crystal, method, remark, "binding energy Eb (neutral defects, positive means attraction) [eV]"
substitutional Co on the Mo site next to Te vacancy in freestanding 2H-MoTe2 monolayer, r2SCAN+rVV10, not checked against measurements, 1.52